Computed values

- MnFe4Ga (space group P-3m1): r²SCAN density 7.86 g/cm³, energy above competing phases 42 meV/atom, cohesive energy 4.18 eV/atom, states at Fermi level 0.62 per eV per atom
- hexagonal AlCOSc (space group P6_3mc): r²SCAN density 3.58 g/cm³, energy above competing phases -36 meV/atom, cohesive energy 6.45 eV/atom
- monoclinic titanyl sulfate (space group C2/c): r2SCAN+rVV10 density 3.22 g/cm³, energy above competing phases -37 meV/atom, cohesive energy 5.45 eV/atom; vs experiment: TiO(SO4) (orthorhombic, Pmn21): density 2.96 g/cm³
- Sr(SH)Br (space group P63mc): r2SCAN+rVV10 density 3.22 g/cm³, energy above competing phases 38 meV/atom, cohesive energy 3.77 eV/atom
- Fe5GaGe2 (space group I4/mmm): r²SCAN density 7.98 g/cm³, energy above competing phases 104 meV/atom, cohesive energy 4.23 eV/atom, states at Fermi level 0.54 per eV per atom
- trigonal lanthanum scandium borate: r2SCAN+U density 3.80 g/cm³, energy above competing phases -6 meV/atom; vs experiment: LaSc3(BO3)4 (monoclinic, C2/c): density 3.8 g/cm³ (single crystal, undoped)
- AsSe2 (space group C2): r2SCAN+D4 density 4.78 g/cm³, energy above competing phases 15 meV/atom
- monoclinic calcium orthotellurate (space group P2_1/c): r²SCAN density 4.40 g/cm³, energy above competing phases -72 meV/atom, cohesive energy 5.17 eV/atom
- AgCd2AlS4 (space group I-4): r²SCAN density 4.36 g/cm³, energy above competing phases 10 meV/atom, cohesive energy 3.40 eV/atom
- Hf3Cu4Si2 (space group P-62m): r²SCAN density 10.44 g/cm³, energy above competing phases -27 meV/atom, cohesive energy 5.42 eV/atom, states at Fermi level 0.33 per eV per atom
- rhombohedral Li3Sc5Te8 (space group R-3m): r2SCAN+rVV10 density 5.18 g/cm³, energy above competing phases 15 meV/atom, cohesive energy 4.23 eV/atom, states at Fermi level 0.34 per eV per atom
- orthorhombic B6Ta2Ti3 (space group Cmmm): r²SCAN density 8.41 g/cm³, energy above competing phases 2 meV/atom, cohesive energy 7.07 eV/atom, states at Fermi level 0.28 per eV per atom
- Ca4Al2Si2O11 (space group C2): r²SCAN density 3.62 g/cm³, energy above competing phases 34 meV/atom, cohesive energy 6.24 eV/atom
- Ca3Ta6O11 (space group P-3m1): r2SCAN+rVV10 density 8.79 g/cm³, energy above competing phases 110 meV/atom, cohesive energy 7.19 eV/atom
- rhombohedral GdKO2 (space group R-3m): r²SCAN density 5.70 g/cm³, energy above competing phases -153 meV/atom, cohesive energy 5.56 eV/atom; vs experiment: density 5.65 g/cm³ (α-NaFeO2 type, powder, directly measured, not X-ray density)
- wurtzite-derived Mg2N3Sb: r2SCAN+rVV10 density 4.38 g/cm³, energy above competing phases 28 meV/atom, cohesive energy 4.05 eV/atom